First-principles data

Calculations on the magnesium vanadium oxide MgVO3 [#74] with r2SCAN+U yield a calculated direct band gap of 2.44 eV.
With HSE, we obtain for Cs4Ag2VPS8 [#1] a calculated direct band gap of 2.60 eV and a theoretical density of 3.42 g/cm^3.
Calculations on IF3 [Pnma] with HSE yield a calculated direct band gap of 3.65 eV.
With HSE, we obtain for Cs3BI6 [#143] a calculated direct band gap of 3.90 eV.
With r2SCANh, we obtain for sodium tetrahydridogallate [#14] a calculated direct band gap of 3.79 eV, a theoretical density of 2.66 g/cm^3 and a ΔE vs. competing phases of 156 meV/atom.
Calculations on Al(NO3)2F [#15] with r2SCAN+rVV10 yield a calculated direct band gap of 4.19 eV.
With HSE, we obtain for Li2B3O4N [#119] a calculated direct band gap of 6.93 eV.
With r²SCAN, we obtain for the scandium gallium oxide ScGaO3 [#194] (without spin polarization) a calculated direct band gap of 3.70 eV.